First-principles data

## intermetallic RuIr8, (110) slab, parent-cubic {100} orientation, thickness of about 12 Å, with replacement of the outermost iridium by nickel
HSE06 results
calculated Eg: 0.00 eV

## YAgTe2O8 [I-4, no. 82], selenium atom occupying a tellurium lattice site (Se_{Te}) (site 1 of 2), 1 out of 8
GGA-PBEsol results
ΔE_sub: 0.77 eV

## intermetallic TiFe4Zn [F-43m, no. 216], silver atom occupying a zinc lattice site (Ag_{Zn}), 1 out of 4
r²SCAN results
remark: doubtful
ΔE_sub: 0.44 eV

## ordered LiAlSe0.5S1.5 [C2, no. 5]
BEEF-vdW results
average electron effective mass: 0.44 m₀